Simulation summary

## tetragonal MgZn6O7 (I-4m2), Zn-site Fe (Fe_{Zn}) (site 3 of 3), 16.7% Fe
LDA (VWN) results
remark: doubtful: the moment doesn't fit the electron count, so bands are partly filled on this k-mesh
cell spin magnetic moment: 4.158 μ_B
maximum site-projected spin moment: 3.448 μ_B

## orthorhombic TaNb2W2Si10 (Fmmm)
PET-OMat-S (machine-learned potential) results
E_f: -0.38 eV atom⁻¹

## trigonal Zr2Pt2SSe7 (P3m1), Se-site Bi (Bi_{Se}) (site 3 of 7), 1 in 21
r2SCAN+D3(BJ) results
DOS near EF (about ±0.4 eV): 0.224 states/eV per atom

## trigonal In4Al2P3As3 (P3m1)
HSEsol results
calculated widest DOS gap near the Fermi level EF: 1.310 eV
calculated occupied-unoccupied gap: 1.310 eV

## rhombohedral Mn2Pd4SnSb (R-3m)
r2SCAN+rVV10 results
DOS near EF (about ±0.4 eV): 0.385 states/eV per atom
degree of spin polarisation around EF: -7.10 %
maximum site-projected spin moment: 4.290 μ_B

## cubic LaTa4O12 (Im-3m), Ta-site Nb (Nb_{Ta}), 1 in 8
r2SCAN+SOC results
DOS near EF (about ±0.4 eV): 0.379 states/eV per atom

## orthorhombic Ca3Nb3Ir6Al2Zn (F222)
PBEsol results
E_f: -0.51 eV atom⁻¹

## rock-salt gallium(III) nitride (Fm-3m)
r²SCAN results
a-axis length: 4.225 angstrom
theoretical density: 7.376 g/cm³
nearest-neighbor distance averaged over all atoms: 2.112 angstrom
separation of the closest pair of atoms: 2.112 angstrom
experimental value: GaN (wurtzite, P63mc): density 6.15 g/cm³

## Ca2Pd3Sb4 (I4/mmm), neutral Pd vacancy (site 2 of 3), 36-atom cell
PBEsol results
DOS near EF (about ±0.4 eV): 0.414 states/eV per atom

## monoclinic Si8Ge5Sn3 (Cm)
HSE06 results
DOS near EF (about ±0.4 eV): 0.043 states/eV per atom

## monoclinic Rb2CaZn2S4 (C2/m), neutral vacancy on the S sublattice (V_{S}) (3-fold site), 36-atom cell, from the pure elements
HSE06 results
remark: doubtful: it includes the strain energy of another functional's geometry
defect formation energy: 3.50 eV

## hexagonal Ti4AuC2As(11-20) surface (P-6m2), 7.7 Å film
r2SCAN+SOC results
E_vac − EF: 3.90 eV

## orthorhombic Mo4Co3 (Cmmm)
r²SCAN results
DOS near EF (about ±0.4 eV): 1.017 states/eV per atom

## tetragonal Na2MgSnSe4(100) surface (I-4), 17.2 Å film
PBEsol results
conduction band minimum below the vacuum level: 4.23 eV

## cubic HfTiMoCo (F-43m), neutral Mo-on-Hf antisite (Mo_{Hf}), 32-atom cell
HISS results
remark: doubtful
DOS near EF (about ±0.4 eV): 0.355 states/eV per atom

## orthorhombic HgZnSSe(110) surface (P2221), 12.2 Å film
r²SCAN results
valence band maximum below the vacuum level: 5.84 eV